{"compound": "surface reaction CpH(ads) → Cp(ads) + H(ads) on RhAl(110) with Al/Rh termination", "method": "rev-vdW-DF2", "C-H bond length in the transition state (breaking bond) [angstrom]": 1.58, "transition-state imaginary-mode wavenumber with immobile slab atoms, sign dropped [cm-1]": 1195, "total net Bader charge of the adsorbed species in the TS geometry [e]": -0.66, "ΔE_ZPE‡ for the forward reaction [eV]": -0.18}
{"compound": "cubic Ni3Si (trinickel silicide)", "space_group": "No. 221", "system": "carbon in an interstitial position, lowest-energy site, C coordinated by 6 Ni", "method": "r²SCAN", "ħω_min of the three C normal modes (frozen host) [meV]": 95, "C LVM energy (middle of 3 modes, fixed host) [meV]": 95, "vibrational quantum hν of C in a rigid host (stiffest of three modes) [meV]": 95}
{"compound": "an O vacancy holding two H in amorphous InGaZnO4 of low density (4.75 g/cm³)", "method": "HSE", "remark": "a learned potential made the glass; not checked against measurements; a larger cell would probably lower r2SCAN's barrier at some sites", "standard deviation across sites of the lowest single-step barrier for H2 formation from two metal-bound H atoms in charge state 0 [eV]": 0.30, "site-to-site spread (one standard deviation) of the lowest elementary-hop barrier from two metal-coordinated H to one metal-coordinated H plus a hydroxyl in the 0 charge state [eV]": 0.43}
{"compound": "O vacancy with added N near the interface of SiO2 on Si3N4", "system": "a-Si3N4 side of interface 1, d = 0.2 Å", "method": "HSE", "remark": "one site in one model; shallow levels aren't counted", "equilibrium trap charge state with EF at Ev of a-Si3N4 [e]": 0.00, "equilibrium charge state at EF = EC in a-Si3N4 [e]": -1}
{"compound": "amorphous-phase Al2SiO5", "system": "reaction Si-O + HF → Si-F + H-O of one molecule with one Si-O bond, at a 1.7 Å scissile bond chosen as representative, where the attacked silicon has 4 O ligands and the leaving oxygen binds 2 Si and 1 Al at 92° and 139° to the bond", "method": "rev-vdW-DF2 on r2SCAN+rVV10 geometries", "remark": "the same calculation in r2SCAN+rVV10 missed its lab check on reaction energies; a learned potential made the glass; other bonds change too; the search is unsure in glasses with a metal; includes a lasting rearrangement of the glass", "reaction energy relative to the gas-phase molecule and the pristine glass (negative = exothermic) [eV]": -0.03}
{"compound": "RuO2* dissociation to RuO* + O* on O/Ru(0001) with an initial coverage of 3.9 O atoms/nm²", "system": "1.02 nm² surface supercell", "method": "optB88-vdW//rev-vdW-DF2", "remark": "the same calculation in rev-vdW-DF2 missed its lab check on clean surfaces' barriers; the layer rearranges into a higher form than its reference, and a lower one may exist; the clean surface was searched harder than the layer", "ΔΔE_TS (covered − clean, each vs. gas phase) [eV]": 0.98}
{"compound": "protolytic elimination of HCl from WCl5 + N2H4 to form W(NH2NH)Cl4 in the gas phase", "method": "transition-state theory with Eckart tunneling on CCSD(T)//ωB97X-D3(BJ)", "remark": "the same calculation in ωB97M-V missed its lab check on rates; a lower saddle may exist; a far lower saddle may exist; overstated, as the saddle lies below the reactants; strong spin-orbit coupling is left out; its basis overbinds saddles with such heavy atoms, so the barrier is probably too low", "log10 rate constant (cm3 molecule-1 s-1, 100 °C, high-P limit)": -11.1, "log10 rate constant (cm3 molecule-1 s-1, 200 °C, high-P limit)": -12.0, "log10 rate constant (cm3 molecule-1 s-1, 300 °C, high-P limit)": -12.6, "log10 rate constant (cm3 molecule-1 s-1, 400 °C, high-P limit)": -13.0}
{"compound": "thermal ALD cycle Co(CO)3(NO) → purge → Si2Cl6 → purge → H2 → purge for CoSi2 on the Si-terminated (111) surface of CoSi2", "system": "doses: 10 Pa for 2 s then 100 Pa for 10 s then 100 Pa for 10 s, with 5 s purges", "method": "a mean-field microkinetic model on optB88-vdW//rev-vdW-DF2 (worse than guessing on published processes)", "remark": "this model missed its lab check; the model has no sink for the precursor's carbon, so any that stays limits growth; no growth of CoSi2, with solid SiO2 favoured; that may be false, as this functional puts deposition too far uphill; not yet steady", "net Co growth per cycle at 300 °C [atoms/nm²]": 0.047, "net Si growth per cycle at 300 °C [atoms/nm²]": 0.070, "net Co growth per cycle at 400 °C [atoms/nm²]": 0.11, "net Si growth per cycle at 400 °C [atoms/nm²]": 0.11}
{"compound": "SiI3N(CH3)2* → N(CH3)2* + SiI3* on the Si-terminated ZrSi2(021) surface (c < a < b)", "method": "harmonic transition-state theory on optB88-vdW//rev-vdW-DF2", "remark": "the same calculation in rev-vdW-DF2 missed its lab check on barriers; the path may rise further; only an estimate, as no saddle converged", "decadic logarithm of the forward rate coefficient in s⁻¹ at 200 °C": 11.9, "decadic logarithm of the forward rate coefficient in s⁻¹ at 300 °C": 11.9, "decadic logarithm of the forward rate coefficient in s⁻¹ at 400 °C": 11.9, "log10 of the reverse rate coefficient in s⁻¹ per surface site at 300 °C, for unit coverages of the reacting species": 1.1, "log10 of the reactive sticking coefficient at 300 °C": 0.0}
{"compound": "Ti(CH3NCH2)(N(CH3)2)3 adsorbed on Si-terminated C54-TiSi2(111)", "method": "RPBE//rev-vdW-DF2", "remark": "the same calculation in rev-vdW-DF2 missed its lab check", "formation energy (reference phases: Ti(s), CH4(g), NH3(g), H2(g)) [eV]": 8.70}
{"compound": "adsorbed SiH4 on unpassivated Si(100) with a p(2×2) buckled-dimer reconstruction", "system": "coverage 0.85 per nm², reacted: split into SiH3 (on Si) and H (on Si), 1 Si-H bond opened", "method": "r2SCAN+rVV10", "remark": "this method missed its lab check; other products may be lower", "reactive adsorption energy E_ads vs. gas-phase adsorbate (more negative = stronger binding) [eV]": -1.98}
{"compound": "CF2 on a Si0.5Ge0.5(100) slab with Si-bound OH and Ge-bound H on each dimer, on alternating sides of the row", "system": "coverage 0.82 per nm², reacted: its C on 1 Ge and 1 Si, inserted into a surface bond, and in the surface 1 Ge-Si bond opened", "method": "r2SCAN+rVV10", "remark": "not checked against measurements; one random arrangement of the alloy; other products may be lower", "reactive adsorption energy E_ads vs. gas-phase adsorbate (more negative = stronger binding) [eV]": -2.59}
{"compound": "SiF2 adsorbed on fluorinated monoclinic HfO2(-111), with 18.3 F per nm²", "system": "coverage 0.76 per nm², intact", "method": "HSE06-D3//r2SCAN+rVV10", "remark": "not checked against measurements; the surface is metastable, as it has a lower form; a bond of the surface opens", "E_slab+ads − E_slab − E_ads,free [eV]": -0.98}
{"compound": "isolated neutral Os–Pt atom pair", "system": "most stable electronic state found, E = 0 for the dissociated atoms", "method": "scalar-relativistic MP2", "remark": "not checked against measurements", "energy relative to the separated atoms at R = 0.45 Å [eV]": 7773.2, "energy relative to the separated atoms at R = 0.5 Å [eV]": 5431.4, "energy relative to the separated atoms at R = 1 Å [eV]": 311.5}
{"compound": "Si-Br bond scission by H3PO4 in the halogen-etched Si model cluster Si(SiH3)3-Br in water", "system": "associative pathway, 3 additional explicit waters, etchant concentration 1 mol/L", "method": "PBE0-D3(BJ)/SMD//B3LYP-D4", "remark": "this method missed its lab check", "free energy of the pre-reaction complex with respect to the isolated reactants at 25 °C [kJ/mol]": 29.8, "Gibbs free energy change at 25 °C from the separated reactants to transition state 1 (Si-O bond-forming step) [kJ/mol]": 31.5, "Gibbs free energy of the intermediate (adduct) relative to the separated reactants at 25 °C [kJ/mol]": 23.5, "product-complex free energy at 25 °C, referenced to the free reactants [kJ/mol]": -9.6}
{"compound": "gaseous SnBr4", "system": "name: tin tetrabromide", "method": "ωB97M-V//ωB97X-D3(BJ)", "proportion of Br 4p character in the vertically ionised molecular orbital [%]": 99, "root-mean-square (RMS) radius of the orbital from which the electron is removed in vertical ionization [angstrom]": 2.1}
{"compound": "Al(CH3)F adsorbed on W(110)", "method": "RPBE//rev-vdW-DF2", "remark": "the same calculation in rev-vdW-DF2 missed its lab check; some starts fell apart, so it may be short-lived", "formation energy (reference phases: Al(s), CH4(g), HF(g), H2(g)) [eV]": -1.62}
{"compound": "interstitial O in amorphous In-Ga-Zn oxide (In:Ga:Zn = 1:4:1)", "system": "Fermi level at the conduction band minimum, against ½O2", "method": "DD-PBE0", "remark": "a learned potential made the glass; not checked against measurements, and a related check on crystals missed", "site-to-site standard deviation of the formation energy in charge state 0 [eV]": 0.33, "site-to-site standard deviation of the formation energy in charge state -2 [eV]": 0.46}
{"compound": "3C polytype of SiC (F-43m) in which arsenic substitutes for 1.56% of the carbon atoms (7.6×10²⁰ dopants per cm³)", "system": "neutral impurities periodically arranged on sites of -43m symmetry, cell dimensions from r2SCAN for the undoped crystal", "method": "r²SCAN", "remark": "not checked against measurements", "mean radius R1 of the first coordination shell of As [angstrom]": 2.190, "distance of As from the ideal lattice position [angstrom]": 0.00, "mean nearest-neighbour distance at the substitution site in the pristine host [angstrom]": 1.887}
{"compound": "gaseous IrF2Cl2⁻", "system": "triplet, anion of: dichlorodifluoroiridium", "method": "ωB97X-D3(BJ)", "center–ligand internuclear distance R(Ir–F) [angstrom]": 1.863, "center–ligand internuclear distance R(Ir–Cl) [angstrom]": 2.309, "Cl-Ir-Cl bond angle [deg]": 180, "bond angle ∠(Cl–Ir–F) [deg]": 90, "F-Ir-F bond angle [deg]": 180}
{"compound": "adsorbed CH3C(CH3)NH species on the N-terminated (10-11) facet of ε-phase TaN", "method": "rev-vdW-DF2", "remark": "this method missed its lab check on binding energies", "harmonic Gibbs free energy of adsorption at 10 Pa and 200 °C [eV]": -1.58, "harmonic Gibbs free energy of adsorption at 10 Pa and 300 °C [eV]": -1.29, "harmonic Gibbs free energy of adsorption at 10 Pa and 400 °C [eV]": -1.00}
{"compound": "surface reaction CH3N(C)CH2CNCH_ads → CH3N(C)CH2CNC_ads + H_ads on single-crystal Ni(111)", "method": "rev-vdW-DF2", "remark": "not checked against measurements", "ΔrE for separately adsorbed species [eV]": -0.22}
{"compound": "hydroxylated α-cristobalite SiO2(101) (single silanols, 4.9 OH/nm²)", "system": "C atom (in C12H15Hf; bonded to 3 C and Hf; one of 2 alike) of the adsorbed product of the step O-Hf(MeCp)2(OMe)* → O-HfH(MeCp)2* + H2C=O (earlier: Hf(MeCp)2Me(OMe) binds at O-H and loses Me as CH4), surface coverage 0.61 nm⁻²", "method": "r2SCAN on r2SCAN+rVV10 geometries", "remark": "the product may have lower forms", "Bader effective charge of carbon in the ground state [e]": -0.14, "C Bader charge (core-hole state, incl. hole charge) [e]": -1.25, "gain in QTAIM electron population of the adsorbate due to the core hole (exaggerates the charge transfer)": 0.09}
{"compound": "the reaction star-C4* → CCC* + C* on Si-terminated TaSi2(10-12)", "system": "star-C4: three bare carbon atoms around a fourth", "method": "optB88-vdW//rev-vdW-DF2", "remark": "the same calculation in rev-vdW-DF2 missed its lab check; the surface itself rearranges", "ETS − EIS, with the adsorbed reactant as initial state [eV]": 0.83}